Within a mean-field microkinetic model on optB88-vdW//rev-vdW-DF2 (worse than guessing on published processes), thermal ALD of CoSi2 on Co/Si-terminated CoSi2(110) from Co(EtCp)2, then SiH2I2 (doses: 10 Pa for 2 s then 100 Pa for 10 s, with 5 s purges) (remark: this model missed its lab check; growth from the precursor alone may be false; the model has no sink for the precursor's carbon, so any that stays limits growth; no growth of CoSi2, with solid SiC favoured; that may be false, as this functional puts deposition too far uphill) is found to have a net Co growth per cycle at 100 °C of 0.00 atoms/nm² and a net Si growth per cycle at 100 °C of 0.00 atoms/nm².